Computed values

compound, space group, system, functional, net spin magnetization integrated over the cell [μ_B], maximum site-projected spin moment [μ_B]
K5AuO2Te, "P4/mmm, no. 123", "neutral Te-on-Au antisite, 36-atom cell", DFT-PBEsol, 0.999, 0.203